Computed values

Formula, Space group, Case, Functional, Calculated electronic band gap [eV]
Al₄P₃As, #38, -, HSE, 2.04
Bi₄SeTe₅, #166, uniaxial [11̄00] strain of +1.6%, optB86b-vdW, 0.26
NaCd2AlS4, I-42m, on the lattice of NaMg2AlS4, GGA-PBEsol, 2.03
Zr3Nb3Ir2, R32, -, HSEsol+SOC, 0.00
pyrite PtN₂, -, +1.6% equibiaxial strain in (001), HSE, 2.06
Na₂In₄ICl₅, #12, -, HSE, 2.25
MgGeSe₂, #186, cell parameters taken from MgGeS₂, r²SCAN, 1.18
Ba₂CaZn₃O₃S₃, #146, -, HSE, 3.63
Ti₂S₃Te, #156, -, HSE12s, 0.00
half-Heusler NaCdAs, -, -, SOGGA, 0.00
Y₂Al, #140, -, TM, 0.00
CuAgSn, #166, -, GAM, 0.00